First-principles data

A free-standing wire, 0.87 nm across and running along [111], of RuSi (Pm-3m) (wire stoichiometry Ru12Si12, 24 atoms in the 1D unit cell, temperature 300 K, axial current flow) was studied in RPBE on rescaled r2SCAN geometries (remark: not checked against measurements), where its ballistic conductance equals 6.85 G₀, its ballistic conductance per cross-sectional area equals 0.881 ×10¹⁵ S/m², its ratio to the bulk's ballistic conductance per area equals 1.98 and its ratio to the bulk's conductivity (at the same constant relaxation time) equals 0.687.